Computed values

Task: estimate the r2SCAN result for an Li atom dissolved interstitially in amorphous La<sub>2</sub>Si<sub>2</sub>O<sub>7</sub> (charge: +1, configurational average over supercells) (remark: not checked against measurements; a learned potential made the glass).
Answer: barrier to migrate 10 Å from its lowest site 1.39 eV

Task: estimate the r2SCAN result for a Ga atom (bonded to 4 O at 1.79 to 1.87 Å) in amorphous In-Ga-Zn oxide (In:Ga:Zn = 3:1:1) (defect-free, quenched sample 4) (remark: such values missed their lab check; a learned potential made the glass).
Answer: quadrupole coupling C_Q of ⁷¹Ga -17.8 MHz and field-gradient asymmetry η 0.73

Task: estimate the transition-state theory on rev-vdW-DF2//r²SCAN+rVV10 result for the reaction SiH3(NiPr2) → SiH3* + NiPr2* (SiH3(NiPr2) = (diisopropylamino)silane) on clean Mo(110) (A = 1.12 nm², P = 10 Pa) (remark: this method missed its lab check on sticking probabilities; the product can fall back, so it assumes a further step that takes 1 s; with estimated vibrations).
Answer: log10 of the net rate per site in s⁻¹, ignoring competing reactions (150 °C) -0.4, log10 of the net rate per site in s⁻¹, ignoring competing reactions (250 °C) -0.4, log10 of the net rate per site in s⁻¹, ignoring competing reactions (350 °C) -0.3 and log10 of the net rate per site in s⁻¹, ignoring competing reactions (450 °C) -0.3

Task: estimate the TASK result for a Si vacancy near the interface of SiO2 on Si(001) (model 3) (3.4 Å into the Si from interface 1) (remark: one site in one model; one charge is only metastable; includes a wider rearrangement of the stack; the same calculation in HSE06 missed its lab check).
Answer: transition level above valence band of Si (-1/-2) 1.17 eV

Task: estimate the PBEsol result for (Zn, Ta)-codoped w-AlN with Zn on 25% and Ta on 12.5% of cation sites (fully relaxed, single Al<sub>30</sub>Zn<sub>12</sub>Ta<sub>6</sub>N<sub>48</sub> SQS, single domain) (remark: not checked against measurements).
Answer: piezoelectric constant e33 1.83 C/m², piezoelectric constant e31 -0.51 C/m², piezoelectric constant e15 -0.27 C/m² and piezoelectric constant e31,f of a clamped film -1.29 C/m²

Q: What does harmonic transition-state theory on rev-vdW-DF2 give for the surface reaction SiH<sub>2</sub>N(C(CH<sub>3</sub>)(NCH(CH<sub>3</sub>)<sub>2</sub>))(CH(CH<sub>3</sub>)<sub>2</sub>)(ads) → SiHN(C(CH<sub>3</sub>)(NCH(CH<sub>3</sub>)<sub>2</sub>))(CH(CH<sub>3</sub>)<sub>2</sub>)(ads) + H(ads) on Co(0001) (remark: this method missed its lab check on barriers; the barrier may be far too high, as the path may not begin at the reactant's lowest pose)?
A: The log10 of the forward rate constant in s⁻¹ (200 °C) is 5.9, the log10 of the forward rate constant in s⁻¹ (300 °C) is 7.1, the log10 of the forward rate constant in s⁻¹ (400 °C) is 7.9 and the log10 of the backward rate constant in s⁻¹ (300 °C, per site at unit coverages) is 5.4.

Task: estimate the r²SCAN+rVV10//rev-vdW-DF2 result for the elementary step SiHI* → SiI* + H* over the silicon-terminated (021) facet of C49-phase TiSi<sub>2</sub> (axis convention a < c < b) (remark: not checked against measurements).
Answer: reaction energy (each species adsorbed separately) -0.50 eV

Task: estimate the r²SCAN+rVV10 result for the reaction Si-Si + H2O → Si-OH + H-Si of one molecule with one Si-Si bond in amorphous SiOₓ with x = 1.75 (modelled as Si40O70) (at the bond with the lowest transition state found) (remark: barely checked against measurements; the glass is a bond-switching model; probably about 0.2 eV too low, to judge by coupled cluster on molecules).
Answer: activation barrier (from the molecule's lowest state beside the bond) 2.05 eV

Q: What does r²SCAN+rVV10//rev-vdW-DF2 give for the reaction Ru(cymene)* → Ru* + cymene* on Ru(10-11) (cymene: p-cymene) (remark: this method puts whole depositions too far uphill)?
A: The reaction energy (each species adsorbed separately) is -0.35 eV.

Q: What does PBEsol give for yttrium-doped ZrO<sub>2</sub> in the polar Pca2_1 phase, Y on 6.25% of cation sites with compensating V_O on 1.56% of O sites (-1% biaxial strain relative to the polar phase's (111) plane, lowest-energy orientation for this phase, one Zr<sub>30</sub>Y<sub>2</sub>O<sub>63</sub> SQS cell) (remark: not checked against measurements)?
A: The shortest edge of the pseudocubic cell is 5.058 Å, the middle edge of the pseudocubic cell is 5.084 Å and the longest edge of the pseudocubic cell is 5.239 Å.

Task: estimate the HISS result for F on O's site in amorphous InGaZnO4 (cooled at 270 K/ps) (at an O site originally bonded to Ga at 1.88 Å, In at 2.08 Å, Zn at 2.28 Å, In at 2.36 Å, Fermi level at the conduction band minimum, against ½F2 and ½O2) (remark: a learned potential made the glass; not checked against measurements; one site in one model; includes a lasting rearrangement of the glass).
Answer: formation energy (charge -1) 0.13 eV

Task: estimate the HSE06 on r²SCAN geometries (VASP) result for Si on Ga's site at the coherent twin boundary on (111) in GaP (space group F-43m) (a rotation twin, charge +1, relative to its site in the bulk on the polar fault's lower-energy side) (remark: not checked against measurements; uncertain by about 0.005 eV from the potential step across the fault).
Answer: site energy (1.2 Å from the fault's middle towards the anion face, in hexagonal stacking) 0.017 eV and site energy (2.0 Å from the fault's middle towards the cation face, in cubic stacking) -0.012 eV